BaCaTe4 (P4/nbm), (100) surface, 6.9 Å film
functional: r2SCAN+D3(BJ)-ATM
IP: 5.28 eV

Pd5Co (No. 155), Ni at the Co position (NiCo), substitution level 1/4
functional: HISS
DOS within ~0.4 eV of E_F: 0.459 states/eV per atom
spin polarization near the Fermi level: -54.36 %
total magnetic moment per cell: 13.96 μ_B
largest single-site spin moment (m_max): 2.707 μ_B

Al2NiLu (No. 63)
functional: HSE06
DOS within ~0.2 eV of E_F: 0.315 states/eV per atom

Zn7Mg2Sr3 (No. 12)
functional: PBEsol
lowest ω_opt(Γ) (< 0 if imaginary): 49.59 1/cm

CaAg4Al8Si (P4mm), neutral Si-on-Ag antisite (site 4 of 4), 28-atom cell
functional: LAK
DOS within ~0.4 eV of E_F: 0.261 states/eV per atom

NiSiO3 (No. 15)
functional: SOGGA11
largest single-site spin moment (m_max): 1.649 μ_B

AuLiS2 (No. 12), (100) surface plane, film 10.1 angstroms in thickness
functional: HSE06
surface energy γ: 0.17 J m-2

Al5As2Sb3 (No. 8)
functional: PET-OMat-S (machine-learned potential)
cell volume per atom: 27.4 Å3/atom